With AMSET without the carriers' screening of phonons (r²SCAN's bands fitted to HSE06's, with spin-orbit coupling), we obtain for CaGeSe2 [#6] an AMSET-calculated hole mobility μh at 900 K of 18 cm²/(V s), an AMSET-calculated p-type power factor maximized over carrier concentration at 900 K of 15.1 μW/(cm K²), a thermoelectric power from AMSET for 10¹⁹ holes/cm³ at 900 K of 386 μV K⁻¹, a peak p-type ZT at 900 K with an assumed lattice thermal conductivity of 0.68, an AMSET hole mobility along the second-best axis at 900 K of 19 cm²/(V s) and a Fröhlich scattering rate for holes in the pristine material at 900 K of 227.0 per ps. With r²SCAN+rVV10, we obtain for CoAl6 [#63] a D_calc of 3.59 g/cc, an E_hull (compound itself excluded from the hull) of 57 meV atom⁻¹, an atomisation energy per atom of 4.08 eV/atom and a total density of states (TDOS) at EF of 0.42 per eV per atom.